| Crystal | Case | Functional | Remark | kB T² d ln k/dT for the reaction from the adsorbed state at 250 °C [eV] | log10 of the forward rate constant from the adsorbed state (s⁻¹) at 250 °C | log10 of the reverse rate constant in s⁻¹ at 250 °C | log10 of the probability of reaction per gas-surface collision at 250 °C |
|---|---|---|---|---|---|---|---|
| amorphous SiO2 with 4.1 OH/nm² | reaction OH* + PhSH → SPh* + H2O (PhSH = benzenethiol), 10 Pa gas pressure, 1.45 nm² cell | transition-state theory on HSE06-D3(BJ)//r2SCAN+rVV10 | r2SCAN+rVV10 missed its lab check on sticking probabilities; one patch of a glass that a learned potential made; the slab has a lower form | 1.85 | -6.7 | 2.0 | -14.6 |